Calculated properties

formula, theory, binding energy [meV/Å²], spacing [Å], interface dipole [eV]
BiTeCl/MoS2 heterobilayer, r2SCAN+rVV10, 12.3, 3.31, -0.0208